Computed values

compound, symmetry, method, calculated E_gap [eV]
Mg2ZnCdS4, I-4, HSE06 hybrid DFT, 3.54
ordered In0.5Ga0.25Al0.25Sb0.25As0.5P0.25, Cm, B3PW91, 0.94